{"compound": "Sc5S2", "space_group": "No. 15", "method": "SevenNet-0 (machine-learned potential)", "softest optical mode frequency at q = 0 (negative if unstable) [cm^-1]": 108.1}
{"compound": "Ca4Al2N", "space_group": "No. 141", "method": "PET-OMAD-S (machine-learned potential)", "softest optical mode frequency at q = 0 (negative if unstable) [cm^-1]": 74.80}
{"compound": "V2MoMn", "space_group": "No. 225", "method": "DFT-r2SCAN", "softest optical mode frequency at q = 0 (negative if unstable) [cm^-1]": 253.0}
{"compound": "Sc5GeS4", "space_group": "I4/m", "method": "DFT-PBEsol", "softest optical mode frequency at q = 0 (negative if unstable) [cm^-1]": 117.8}
{"compound": "La3As2S", "space_group": "No. 164", "method": "PET-MAD-S 1.6 (machine-learned potential)", "softest optical mode frequency at q = 0 (negative if unstable) [cm^-1]": 75.27}
{"compound": "Rb2KAt3", "space_group": "No. 164", "method": "DFT-PBEsol", "softest optical mode frequency at q = 0 (negative if unstable) [cm^-1]": 31.04}
{"compound": "MgLa2Zn", "space_group": "No. 225", "method": "PET-MAD-S 1.6 (machine-learned potential)", "softest optical mode frequency at q = 0 (negative if unstable) [cm^-1]": 67.37}
{"compound": "RbIn4I5", "space_group": "I4/m", "method": "DFT (LDA)", "softest optical mode frequency at q = 0 (negative if unstable) [cm^-1]": 20.00}